Computed values

Task: estimate the DFT (r2SCAN) result for Sn4PdCs4 (P3).
Answer: formation energy per atom -0.25 eV/atom

Task: estimate the DFT (r2SCAN) result for CdLa3 (Pm-3m) (nonmagnetic calculation).
Answer: formation energy per atom -0.16 eV/atom

Q: What does DFT-PBE give for VNaCs2O4 (Cmc21)?
A: The formation energy per atom is -2.16 eV/atom.

Task: estimate the r2SCAN+rVV10 result for BaZnSn2S6 (P1).
Answer: formation energy per atom -0.98 eV/atom

Q: What does r2SCAN+rVV10 give for ErPtSb (F-43m)?
A: The formation energy per atom is -1.36 eV/atom.

Task: estimate the DFT (r2SCAN) result for Rb2Au3 (R-3m).
Answer: formation energy per atom -0.28 eV/atom

Q: What does DFT (r2SCAN) give for Mg2AgTl (Cmcm)?
A: The formation energy per atom is -0.04 eV/atom.

Q: What does DFT (r2SCAN) give for Fe2TaLiH6 (Fm-3m)?
A: The formation energy per atom is -0.01 eV/atom.

Task: estimate the hybrid DFT (HSE06) result for NiF3 (P312).
Answer: formation energy per atom -1.88 eV/atom

Task: estimate the DFT (r2SCAN) result for SnGaPd4Ba2 (Pmm2).
Answer: formation energy per atom -0.74 eV/atom

Task: estimate the r2SCAN+rVV10 result for AuPTe (P21).
Answer: formation energy per atom 0.05 eV/atom

Task: estimate the DFT (r2SCAN) result for UNi3S4 (Pm-3n) (nonmagnetic calculation).
Answer: formation energy per atom -0.84 eV/atom